r²SCAN gives NbW9 (1-20) (P-1) a surface energy per unit area of 3.45 J m-2. r²SCAN predicts that TmNi2RuBe2 (001) (Cmmm) (nonmagnetic calculation) has a surface energy per unit area of 2.33 J m-2. r²SCAN gives MnFe5RhPt (103) (P4mm) a surface energy per unit area of 2.23 J m-2. r²SCAN gives TaNb6W3 (113) (P2_1/m) a surface energy per unit area of 2.61 J m-2. r²SCAN gives Pd4InSn (102) (Pmc2_1) a surface energy per unit area of 1.19 J m-2. GGA-PBEsol gives Y3NiRh2Al3 (21-31) (P-62m) (nonmagnetic calculation) a surface energy per unit area of 1.59 J m-2. r²SCAN gives ErIr3B2 (10-10) (P6/mmm) a surface energy per unit area of 2.31 J m-2. r²SCAN predicts that Bi2GeO5 (310) (Cmc2_1) has a surface energy per unit area of 0.72 J m-2. r²SCAN gives ZnCr5S6 (10-10) (P-31m) a surface energy per unit area of 0.61 J m-2. r²SCAN predicts that Hf6Al2O (110) (Fm-3m) has a surface energy per unit area of 2.00 J m-2. r²SCAN predicts that Ta3Re3Co2B (0001) (P-62m) has a surface energy per unit area of 3.26 J m-2. r²SCAN gives the (110) surface of NaCuTa2O6 (P42/nmc) a surface energy per unit area of 1.33 J m-2. r²SCAN gives Y3Ni2RuAl3 (10-10) (P-62m) (nonmagnetic calculation) a surface energy per unit area of 1.51 J m-2. r²SCAN gives Hf6ZrSnO16 (111) (P-42m) a surface energy per unit area of 1.11 J m-2. r²SCAN predicts that the (10-13) surface of Zr2Te (P63/mmc) has a surface energy per unit area of 1.29 J m-2. r²SCAN predicts that LaYScAlO6 (001) (P4_2) (remark: may be polar) has a surface energy per unit area of 1.71 J m-2. r²SCAN predicts that Th4Cr2Ni2Si6CSe2 (001) (I4/mmm) has a surface energy per unit area of 0.38 J m-2. r²SCAN gives a (102)-oriented surface of zirconium monotelluride (ZrTe) (I4_1md) a surface energy per unit area of 1.18 J m-2. r²SCAN gives Hf6NiAlSb (21-30) (P-6) (nonmagnetic calculation) a surface energy per unit area of 1.99 J m-2. GGA-PBEsol predicts that the (312) surface of Ti6IrGa (Pm-3) has a surface energy per unit area of 2.21 J m-2. r²SCAN predicts that the (2-1-11) surface of Zn2Mn3Cr4GeSe3S5 (P31m) has a surface energy per unit area of 0.49 J m-2. r²SCAN predicts that the (021) surface of MgZr3N (Cmcm) has a surface energy per unit area of 1.69 J m-2. r²SCAN predicts that Hf3P (100) (I-4) has a surface energy per unit area of 2.11 J m-2. r²SCAN predicts that YCuIn (20-21) (P-62m) has a surface energy per unit area of 1.28 J m-2.